compound, space group, method, result
Na3Th(CO3)4, "R32, rhombohedral", HSE06 hybrid DFT, calculated band gap 2.0 eV
PbCdMn2Br8, "P2/m, monoclinic", HSE06 hybrid DFT, calculated least direct gap 3.54 eV; calculated band gap with spin-orbit coupling 3.31 eV
LaMn2Rh3, P6/mmm, r2SCAN meta-GGA, "electrons per atom (filled shells, Rh 4d) 8.4; band centre from the Fermi level (filled shells, Rh 4d) -2.45 eV"
CoNiAs4, "P2/m, monoclinic", r2SCAN meta-GGA, resistivity times mean free path along worst axis 43.3 ×10⁻¹⁶ Ω m²
CaSc2Ni2, "P4/mbm, tetragonal", r2SCAN meta-GGA, volume 19 Å³/atom
Na2Tl2P2S6, "C2/m, monoclinic", r²SCAN+rVV10, electron density of states mass 0.58 m_e; effective density of conduction states at 300 K 1.1e+19 per cm³; distance to the next conduction band 0.95 eV; hole mass 0.92 m_e; hole density of states mass 2.1 m_e; effective density of valence states at 300 K 7.5e+19 per cm³
Pd3PtBi2, "Immm, orthorhombic", HSE06 hybrid DFT, calculated band gap 0.0 eV
C13H9CdNO4, C2/c, r²SCAN+rVV10, field gradient Vzz (N) -6.84 ×10²¹ V/m²; field gradient's asymmetry (N) 0.17; quadrupole coupling size (N) 3.38 MHz; highest NQR line (N) 2.68 MHz; field gradient Vzz (Cd) 9.62 ×10²¹ V/m²; field gradient's asymmetry (Cd) 0.74
Ir2FeGa, "I4/mmm, tetragonal", r2SCAN meta-GGA, energy of formation -0.3 eV/atom
SrSn2, "P-3m1, trigonal", r2SCAN meta-GGA, field gradient Vzz (Sr) 2.25 ×10²¹ V/m²; field gradient's asymmetry (Sr) 0.00; quadrupole coupling size (Sr) 16.6 MHz; highest NQR line (Sr) 2.76 MHz; field gradient Vzz (Sn) -7.52 ×10²¹ V/m²; field gradient's asymmetry (Sn) 0.00
Bi7Ta3O18, "C2/m, monoclinic", r²SCAN shifted to the HSE06 gap+SOC, refractive index at 589 nm (at 24° from a) 2.44; refractive index at 589 nm (along b) 2.49; refractive index at 589 nm (at 28° from c) 2.51
Nb14VGa, P4/mmm, r2SCAN meta-GGA, net moment 0.0 μB/atom
Ta6VAl, Pm-3, r2SCAN meta-GGA, net moment 0.2 μB/atom
K3UPu2S6, "C2/m, monoclinic", r²SCAN+rVV10, other spins edge below the valence band top 2.51 eV; other spins edge above the conduction band bottom 0.79 eV
Ba3AuAl4, "Pmmn, orthorhombic", r2SCAN meta-GGA, permittivity at 633 nm (ε1) 0.90; permittivity at 633 nm (ε2) 18
Ca2CdSb2, "Pnma, orthorhombic", r²SCAN+rVV10, bulk modulus 38 GPa
Ba2Cd3In, "Cm, monoclinic", r2SCAN meta-GGA, reflectance (450 nm) 48 %; reflectance (550 nm) 53 %; reflectance (633 nm) 59 %; reflectance (650 nm) 58 %
YTaGe, "P4/nmm, tetragonal", r2SCAN meta-GGA, volume 21 Å³/atom
AcCrOsO6, "P312, trigonal", r²SCAN+U, nearest neighbours (Os–O) 1.92 Å; nearest neighbours (Cr–O) 1.97 Å; nearest neighbours (Ac–O) 2.53 Å
Sr2CuIO6, "I4/m, tetragonal", HSE06 hybrid DFT, calculated band gap 0.0 eV
LiNb3O8, P21/c, r2SCAN meta-GGA, mean Bader basin volume (Li) 3.3 Å³; mean Bader basin volume (Nb) 9.2 Å³; mean Bader basin volume (O) 13.4 Å³
Cs4K2CuSi2O8, "P42/mnm, tetragonal", r²SCAN+U, field gradient Vzz (Si) 2.57 ×10²¹ V/m²; field gradient's asymmetry (Si) 0.28
MgCoSiO4, Pnma, r²SCAN+U, elastic constant (C44) 73.3 GPa; elastic constant (C55) 70.0 GPa; elastic constant (C66) 52.3 GPa
Tl3AgMn2Cl8, "P-3m1, trigonal", r²SCAN+U+rVV10, "band centre from the valence band top (filled shells, Mn 3d) -3.02 eV; electrons per atom (filled shells, Cl 3p) 5.6; band centre from the valence band top (filled shells, Cl 3p) -2.62 eV"